Calculated properties

## 4H-SiC (P63mc) with In on 2.08% of the C sites (1.0×10²¹ cm⁻³), periodic array of neutral dopants, site beside 4 Si (hexagonal), at the undoped r2SCAN lattice, a competing form, moved to the site beside 4 Si (quasi-cubic), site symmetry 3m
r2SCAN results
remark: not checked against measurements
energy referenced to the most stable defect geometry with local symmetry 3m: 0.11 eV
average bond length around In: 2.283 Å
smallest first-neighbour distance around indium: 2.276 Å
longest In nearest-neighbor bond length: 2.285 Å
In offset from the regular lattice position: 0.03 Å
total magnetization per dopant atom: 1 Bohr magnetons

## 4H-SiC (P63mc) doped with germanium to 3.0×10²¹ cm⁻³ (6.25% of the carbon sites), periodic array of neutral dopants, site beside 4 Si (hexagonal), at the undoped r2SCAN lattice, a competing form, moved to the site beside 4 Si (quasi-cubic), site symmetry 3m
r2SCAN results
remark: not checked against measurements
energy referenced to the most stable defect geometry with local symmetry 3m: 0.04 eV
average bond length around Ge: 2.116 Å
smallest first-neighbour distance around germanium: 2.110 Å
longest Ge nearest-neighbor bond length: 2.133 Å
Ge offset from the regular lattice position: 0.08 Å

## 4H-SiC (P63mc) with N on 1.56% of the C sites (7.6×10²⁰ cm⁻³), periodic array of neutral dopants, site beside 4 Si (quasi-cubic), at the undoped r2SCAN lattice, a competing form, moved to the site beside 4 Si (hexagonal), site symmetry 3m
r2SCAN results
remark: not checked against measurements
energy referenced to the most stable defect geometry with local symmetry 3m: 0.01 eV
average bond length around N: 1.913 Å
smallest first-neighbour distance around nitrogen: 1.912 Å
longest N nearest-neighbor bond length: 1.916 Å
N offset from the regular lattice position: 0.00 Å

## 4H-SiC (P63mc) doped with antimony to 3.0×10²¹ cm⁻³ (6.25% of the carbon sites), periodic array of neutral dopants, site beside 4 Si (hexagonal), at the undoped r2SCAN lattice, a competing form, moved to the site beside 4 Si (quasi-cubic), site symmetry 3m
r2SCAN results
remark: not checked against measurements
energy referenced to the most stable defect geometry with local symmetry 3m: 0.15 eV
average bond length around Sb: 2.289 Å
smallest first-neighbour distance around antimony: 2.286 Å
longest Sb nearest-neighbor bond length: 2.299 Å
Sb offset from the regular lattice position: 0.01 Å

## Sn-doped 4H-SiC (P6₃mc, 0.781% of Si sites substituted, 3.8×10²⁰ cm⁻³), periodic array of neutral dopants, site beside 4 C (hexagonal), at the undoped r2SCAN lattice, a competing form, moved to the site beside 4 C (quasi-cubic), site symmetry 3m
r2SCAN results
remark: not checked against measurements
energy referenced to the most stable defect geometry with local symmetry 3m: 0.04 eV
average bond length around Sn: 2.086 Å
smallest first-neighbour distance around tin: 2.085 Å
longest Sn nearest-neighbor bond length: 2.089 Å
Sn offset from the regular lattice position: 0.01 Å

## Sn-doped 4H-SiC (P6₃mc, 0.781% of C sites substituted, 3.8×10²⁰ cm⁻³), periodic array of neutral dopants, site beside 4 Si (hexagonal), at the undoped r2SCAN lattice, a competing form, moved to the site beside 4 Si (quasi-cubic), site symmetry 3m
r2SCAN results
remark: not checked against measurements
energy referenced to the most stable defect geometry with local symmetry 3m: 0.01 eV
average bond length around Sn: 2.277 Å
smallest first-neighbour distance around tin: 2.276 Å
longest Sn nearest-neighbor bond length: 2.278 Å
Sn offset from the regular lattice position: 0.05 Å